Computed values

- clean Cu(111) vs. hydroxylated m-ZrO2(-111) with 4.5 bridging OH/nm², initial uptake of dimethylbis(methylcyclopentadienyl)hafnium with no inhibitor, p_precursor = 10 Pa: transition-state theory on rev-vdW-DF2//r2SCAN+rVV10 (no better than guessing on published processes) (remark: this method missed its lab check on sticking probabilities; first steps on ideal surfaces, not a film's selectivity; the limits are for a further step that takes 1 s or no time; this approach missed its lab check on selectivity; uptake on Cu(111) may be too high) lower limit of log10 of the uptake rate on Cu(111) over that on ZrO2 (150 °C) -8.1, lower limit of log10 of the uptake rate on Cu(111) over that on ZrO2 (250 °C) -6.2, lower limit of log10 of the uptake rate on Cu(111) over that on ZrO2 (350 °C) -4.9, upper limit of log10 of the uptake rate on Cu(111) over that on ZrO2 (150 °C) -5.0, upper limit of log10 of the uptake rate on Cu(111) over that on ZrO2 (250 °C) -4.1, upper limit of log10 of the uptake rate on Cu(111) over that on ZrO2 (350 °C) -3.4